DFT results

Q: What does transition-state theory on r2SCAN+rVV10 give for the reaction Si-CH3 + NH3 → Si-NH2 + CH4 of one molecule with one Si-CH3 bond in porous OSG (SiCOH) network of composition Si27C18O45H54 with three Si atoms for every two methyl groups (at a typical Si–C linkage of 1.84 Å, target Si bonded to 3 O and 1 C, leaving C to 3 H and 1 Si, with Si–C–X angles of 111°, 111° and 112°) (remark: not checked against measurements; the glass is a bond-switching model; no tunnelling or back reaction)?
A: The log10(A/s⁻¹) at 900 °C (ZPE term included in A) is 11.2.